Computed values

crystal	symmetry	measured	functional	remark	E$_f$ [eV per atom]
Au$_5$NiSn$_6$	R-3	-	DFT (PBEsol)	-	-0.2
KN$_3$	R-3m	KN3 (I4/mcm): formation enthalpy = -1.4 kJ/mol (298 K)	BLYP+D3(BJ)	-	-0.4
W4Ru	I4/mmm	-	DFT-LDA	doubtful: it includes the strain energy of another functional's geometry	0.2
TiIrGe	P-6m2	-	DFT (PBEsol)	-	-0.8
As$_2$B$_2$GaN	P3m1	-	AM05	-	-0.3
Cu$_3$HfS$_3$Se	R3m	-	r2SCAN+SOC	-	-0.7
NaAlSbH	P63mc	-	DFT (r2SCAN)	-	-0.4
Cr$_2$MnTa	F-43m	-	optB88-vdW	-	0.0
EuVNiAs2	I-4m2	-	DFT (r2SCAN)	-	-0.9
Al$_7$As$_5$Sb$_2$	I-4m2	-	DFT (PBEsol)	-	-0.3
HgIO$_2$Sb	P2$_1$/m	-	vdW-DF2	-	-1.0
O$_4$TiZr	I-4m2	O4TiZr (Pbcn): formation enthalpy = -2024.1 kJ/mol (298 K)	r2SCAN+D3(BJ)-ATM	-	-3.5
IrSb	P63/mmc	-	DFT (r2SCAN)	-	-0.3
Hg$_4$SSe$_3$	Cm	-	hybrid DFT (HSE06)	-	-0.3
Ga$_3$InN$_4$	P3m1	-	PET-MAD-S 1.6 (machine-learned potential)	-	-0.5
Mg4ZnS3Se2	R3m	-	DFT-LDA	doubtful: it includes the strain energy of another functional's geometry	-1.3
zinc blende AlAs	F-43m	formation enthalpy = -28 kcal/mol	DFT (PBEsol)	-	-0.4
IrMgMnZr	F-43m	-	DFT (PBEsol)	-	-0.3
alpha-ZrSi	Pnma	formation enthalpy = -37 kcal/mol (FeB type, 298 K)	DFT (r2SCAN)	-	-1.0
Ti2MoAlC2	P63mc	-	DFT (r2SCAN)	-	-0.8
Co$_4$Mo	I4/m	-	DFT (r2SCAN)	-	0.1
FLuSe	P4/nmm	-	SevenNet-l3i5 (machine-learned potential)	-	-2.8
AgAu$_2$Pd$_9$	P-3m1	-	PET-OMat-S (machine-learned potential)	-	-0.1
AsBi$_2$SbSr$_4$Zn$_2$	Cm	-	r2SCAN+D3(BJ)-ATM	-	-1.0
Nb$_3$Te$_4$	P6$_3$/m	-	PET-MAD-S 1.6 (machine-learned potential)	-	-0.6
AlAs$_5$B$_4$	R3m	-	DFT-LDA	-	0.0
AuCl$_2$HNa$_4$	P2/m	-	MACE-MPA-0 (machine-learned potential)	-	-1.0
RbAuO2	Cmcm	-	r2SCAN+D3(BJ)-ATM	-	-0.9
Hf$_2$N$_4$WZr	Pmm2	-	DFT (r2SCAN)	-	-1.4
Mo$_5$W	Cmmm	-	PET-OMAD-S (machine-learned potential)	-	0.0
La3CaAu	Pm-3m	-	hybrid DFT (HSE06)	doubtful: it includes the strain energy of another functional's geometry	-0.1
MgThIBr5	Cm	-	r2SCAN+rVV10	doubtful: it includes the strain energy of another functional's geometry	-1.9